Calculated properties

When the Sc2SeSi(001) surface in #141 is calculated with r2SCAN+rVV10, the surface energy γ is 0.9 J/m^2. We ran r2SCAN+rVV10 on the monoclinic AgS2Sb(31-2) surface in #15 and found that its surface energy γ is 0.5 J/m^2. We ran r2SCAN on the Al2SiTi(001) surface in #139 and found that its surface energy γ is 1.6 J/m^2. When the Ba2IP7(111) surface in #11 is calculated with r2SCAN, the surface energy γ is 0.3 J/m^2. We ran r2SCAN on the (101) surface of KNi2S2 in I4/mmm and found that its surface energy γ is 0.5 J/m^2. We ran r2SCAN on the Eu2Ge3Zn(10-12) surface in #194 and found that its surface energy γ is 0.9 J/m^2. We ran r2SCAN on the tau-B6Co21Ta2(111) surface and found that its surface energy γ is 2.8 J/m^2. We ran r2SCAN on the MoRu7(10-12) surface in #187 and found that its surface energy γ is 3.2 J/m^2. When the GeSe2Y3(103) surface in #71 is calculated with r2SCAN, the surface energy γ is 0.7 J/m^2. When the cubic GaSb(100) surface is calculated with r2SCAN+rVV10, the surface energy γ is 0.9 J/m^2. When the (110) surface of Co5GaS8 in F-43m is calculated with r2SCAN, the surface energy γ is 1.0 J/m^2. We ran r2SCAN on the Ba10Cu15GdO35Y4(001) surface in #47 and found that its surface energy γ is 0.8 J/m^2.